DFT results

## monoclinic Ga₂Cu₂Te₃S (C2, monoclinic)
HSEsol results
remark: without LO-TO splitting
maximum zone-center phonon frequency (no LO-TO splitting): 323 cm⁻¹

## triclinic GeOHBr (P1̄, triclinic)
r2SCAN+rVV10 results
total magnetic moment per atom: 0.00 μB per atom

## monoclinic Ni₃Na₂O₆ (C2/m, monoclinic), temperature: 300
Boltzmann equation in r2SCAN+U results
mean relative phonon linewidth at 300 K (BTE, r2SCAN+U): 1.03 %
off-diagonal share of the phonon thermal conductivity at 300 K in an r2SCAN+U BTE calculation: 3.46 %

## rhombohedral AlGeSe (R3̄m, rhombohedral)
DD-RSH-CAM with spin-orbit coupling results
calculated smallest vertical gap relative to the band gap Eg, both from DD-RSH-CAM: 0.13 eV

## monoclinic VBa₂Br₆ (P2₁/c, monoclinic)
r2SCAN+rVV10 results
ρ: 4.73 g/cm³
energy above the convex hull of competing phases: 7 meV per atom
cohesive energy Ec: 4.16 eV per atom

## tetragonal SnGa₄Sb₂Se (I4̄2m, tetragonal), (211)-oriented surface
r2SCAN+rVV10 results
surface formation energy: 0.67 J m⁻²

## orthorhombic AlNbTi₂ (Cmcm, orthorhombic)
phonons alone in r2SCAN, at 300 K results
r2SCAN electron mean free path at 300 K, including any spin-orbit correction: 2.9 nm
electron-phonon resistivity ρe-ph at T = 300 K: 66.12 micro-ohm cm

## orthorhombic ScTe₂ (Immm, orthorhombic)
HSE06 with spin-orbit coupling results
SOC-induced band gap narrowing (HSE06): 0.00 eV